First-principles data

Formula & Symmetry & System & Theory & Remark & Result & measured \\
\hline
CuScSiO$_4$ & I2$_1$2$_1$2$_1$ & at 3 GPa & PET-OMat-S (machine-learned potential) & - & average volume per atom 11.6 Å³/atom & - \\
Ta$_2$NbWC$_4$ & R3m & +4.5% shear strain between [1-100] and [11-20] & revPBE & - & electronic density of states near the Fermi level (within about 0.2 eV) 0.345 states/eV per atom & - \\
CdGeCl$_6$ & - & atomically thin sheet & PBE & - & computed band-gap energy 2.54 eV & - \\
HgSiNP & P3m1 & - & HSE06+D3(BJ) & - & computed band-gap energy 0.89 eV & - \\
HfZr$_2$N$_3$ & P$\bar{3}$m1 & -2% biaxial strain in the (0001) plane & SevenNet-l3i5 (machine-learned potential) & - & average volume per atom 11.8 Å³/atom & - \\
ordered Mg$_{0.5}$Zn$_{0.5}$O & P3m1 & +1% biaxial strain in the (10-10) plane & PBEsol & - & electron band mass 0.24 m_0 & - \\
wurtzite ZnS & P63mc & -1.6% biaxial strain in the (0001) plane & WC & - & computed minimum vertical band gap 2.337 eV & unstrained ZnS (2H, P63mc): band gap 3.91 eV (2 K, gap at Gamma) \\
SnGe2SiO8 & Pmmm & - & HSE06 & - & computed band-gap energy 3.09 eV & - \\
Ba$_2$TiSnO$_6$ & Pmm2 & +1.5% uniaxial strain along [001], other dimensions held & PBE & - & E$_{strained}$ − E$_{unstrained}$ 1.381 meV/atom; uniaxial stress (+ tensile, − compressive) 2.389 GPa & - \\
Cu$_3$Zn$_2$S$_5$ & I4/mmm & - & SevenNet-l3i5 (machine-learned potential) & - & B$_0$ 92 GPa & - \\
K$_3$W$_4$O$_{12}$ & Im$\bar{3}$m & - & PBEsol & - & formation energy from the elements -2.25 eV per atom & - \\
SrNdV2O5 & P4/mmm & - & r2SCAN+rVV10 & doubtful & magnetic moment 0.69 μB per atom & - \\